- the reaction Hacac* → acac* + H* on Ru(0001), Hacac: acetylacetone (enol), acac: acetylacetonate: harmonic transition-state theory on r²SCAN+rVV10//rev-vdW-DF2 (remark: the same calculation in rev-vdW-DF2 missed its lab check on barriers) log10 of the rate constant of the forward reaction in s⁻¹ at 200 °C 7.5, log10 of the rate constant of the forward reaction in s⁻¹ at 300 °C 8.6, log10 of the rate constant of the forward reaction in s⁻¹ at 400 °C 9.3, log10 of the reverse reaction rate per site in s⁻¹ at unit coverages and 300 °C 1.9, log₁₀ of the surface reaction probability per collision from the gas phase at 300 °C 0.0
- bare TiN(100) slab, reaction SiMe3(OMe) → C4H11OSi* + H* (by C-H scission, on the surface's metal atoms; SiMe3(OMe) = methoxytrimethylsilane), 1.16 nm² supercell: rev-vdW-DF2//r²SCAN+rVV10 (remark: r2SCAN+rVV10 missed its lab check on barriers) activation energy Ea referenced to the adsorbed state 1.54 eV, ETS relative to the separated reactants 0.71 eV
- CoSi2 (Fm-3m), dissolved Al, chemical-potential range limited by precipitation of the pure elements or by vacancies forming spontaneously, without other compounds as competing phases: PBEsol on r²SCAN geometries (remark: the same calculation in r2SCAN missed its lab check; this route is in doubt) equilibrium activation energy for diffusion by the Si vacancy mechanism, relative to its most stable site (Co-rich limit) 3.36 eV, equilibrium activation energy for diffusion by the Si vacancy mechanism, relative to its most stable site (Si-rich limit) 4.22 eV
- adsorbed MoO2Cl2 on clean RuAl(110), molecularly adsorbed at 1.00 per nm²: r²SCAN+rVV10 (remark: partly dissociated, with a bond stretched by over 18%; at best metastable, as a reacted form is lower in r2SCAN+rVV10) substrate deformation energy E_def,sub 0.59 eV, adsorbate deformation energy 5.01 eV, interaction energy between the deformed adsorbate and the deformed surface -8.85 eV, non-local van der Waals contribution to the adsorption energy -0.61 eV, zero-point energy change upon adsorption (ΔZPE) 0.01 eV, highest normal-mode wavenumber of the adsorbate in the harmonic approximation 989 1/cm
- HfO2 (Pca21), Al on Hf's site, charge 0, spin 1/2, about C1 symmetry, nucleus: Hf with 7 O at 2.01 to 2.44 Å, 2.44 Å from the atom with the most spin: DD-PBE0 on HSE06 geometries (remark: a lower, rearranged state exists; the electron may be partly the host's own) N↑ − N↓ in the atom's Voronoi cell -0.007 electrons
- wurtzite AlN alloyed with Er at 41.7% of the cation sites, unstressed, disorder represented by a single Al28Er20N48 quasirandom cell: DFT (r2SCAN) longitudinal acoustic velocity along c (open circuit) 6.16 km/s
- the aqueous equilibrium [Sn(NH3)2(H2O)2]²⁺ + NH3 ⇌ [Sn(NH3)3(H2O)2]²⁺: ωB97M-V/SMD//B3LYP-D4 with 12 explicit outer waters (remark: this method missed its lab check; the method's mean absolute error on like measurements is 1.8 log units) log10 of the stability constant at 25 °C 2.1, standard-state reaction Gibbs free energy (25 °C) -12.1 kJ mol⁻¹
- InGaZnO4 (P2/m), pair made of a gallium-on-zinc antisite defect and an oxygen self-interstitial (Ga(Zn)–O(i)), Ga and Zn ordered in rows, charge 0, spin 1/2, about C1 symmetry, nucleus: O with 2 Ga at 1.81 to 1.91 Å and 1 Zn at 2.13 Å, 2.09 Å from the atom with the most spin: hybrid DFT (HSE06) (remark: this charge is never the stable one) ¹⁷O isotropic hyperfine coupling constant -88.4 MHz, axial component of the ¹⁷O hyperfine tensor, (A∥ − A_iso)/2 -64.8 MHz, ¹⁷O nuclear quadrupole coupling e²Qq/h -4.94 MHz, asymmetry parameter of the electric-field-gradient (EFG) tensor 0.72, N↑ − N↓ in the atom's Voronoi cell 0.388 electrons, s contribution to the site's PAW-sphere spin magnetisation 0.013 electrons
- (Pb, F) co-doped rutile TiO2 with 1 Pb replacing Ti and 2 F replacing O in 8 formula units, stress-free orthorhombic cell (Imm2), most stable ordering examined, axes of the rutile prototype with a ≤ b: DFT (LDA) (remark: the same calculation in r2SCAN+rVV10 missed its lab check; undoped rutile TiO2 comes out much too soft) soft-mode wavenumber along a 211 1/cm, soft-mode frequency along the b axis 211 1/cm, soft TO mode frequency for E ∥ c 233 1/cm, a-axis soft-mode contribution normalized to the a-axis ionic dielectric constant 0.26, Δε_soft/ε_ion along b 0.26, soft-mode share of the c-axis lattice permittivity 0.22
- reaction Ni(CH2CHCH2)Cp(g) + 2 SiH3Cl(g) → NiSi2(s) + 4 C2H2(g) + 3 H2(g) + 2 HCl(g): ωB97M-V with measured sublimation enthalpies and rev-vdW-DF2's formation energy of the solid (remark: this method missed its lab check) reaction enthalpy ΔH at T = 298 K 6.89 eV
- OH-terminated amorphous Al2O3 (7.2 OH nm⁻²), reaction O-H* + Ru(EtCp)2 → O-Ru(EtCp)* + EtCpH (Ru(EtCp)2 = bis(ethylcyclopentadienyl)ruthenium) at a full inhibitor layer of ethanol (bound by EtOH + OH* → C2H5O* + H2O; 5.4 per nm²), less one molecule per cell,, 1.11 nm² slab cell, gas phase at 10 Pa: transition-state theory on ωB97M-V//r²SCAN+rVV10 (remark: not checked against measurements; no saddle was found; one patch of a glass that a learned potential made; the products lie above the transition state; the slab has a lower form; with estimated vibrations) log10 of the reaction probability per impingement at T = 250 °C -22.8
- silicon (100)-(2×1) with a single hydrogen on each dimer atom, after 0.8 H per nm² are replaced by iodine, reaction H(surface) + 1/2 I2(g) → I(surface) + 1/2 H2(g), 1.18 nm² surface cell: HSE06//r²SCAN+rVV10 (remark: r2SCAN+rVV10 missed its lab check on metals) mean ΔE_rxn from zero up to this coverage -0.81 eV